DFT results

According to r²SCAN+rVV10, the (201) surface of BiSnSe2Br in C2/m has a surface energy per unit area of 0.23 J/m2.

At the r²SCAN level, a (010) slab of TiNbB<sub>3</sub> in Cmcm shows a surface energy per unit area of 3.41 J/m2.